Simulation summary

We ran r2SCAN+rVV10 on PbCuF6 (P-1) and found that its largest atomic moment is 0.80 μB, its magnetisation is 0.11 T and its lead of parallel spins over the best other order is 1 meV per magnetic atom.